{"formula": "pristine W(110)", "case": "N atom (in NH; bonded to H, and to 3 W of the surface) of reacted NH2 (split into NH (on W) and H (on W)), adsorbed at an areal density of 0.88/nm²", "xc": "r²SCAN on r²SCAN+rVV10 geometries", "remark": "other products may be lower", "Bader charge of N (ground state) [e]": -1.46, "Bader charge of N (with the core hole, counting its charge) [e]": -1.34, "adsorbate's gain of Bader electrons with the core hole (which overstates the charge transfer)": 0.69}
{"formula": "Au2Si2Y", "sg": "I4/mmm", "case": "monocrystalline, zero surface specularity, mean over crystallographic orientations", "xc": "r²SCAN + spin-orbit coupling + a Boltzmann size-effect model", "remark": "not checked against measurements; its bulk resistivity comes from a calculation that missed its lab check", "thin-film resistivity at 295 K (5 nm thick) [μΩ cm]": 37.6, "thin-film resistivity at 295 K (10 nm thick) [μΩ cm]": 29.1, "thin-film resistivity at 295 K (20 nm thick) [μΩ cm]": 24.7, "thin-film resistivity at 295 K (50 nm thick) [μΩ cm]": 22.1}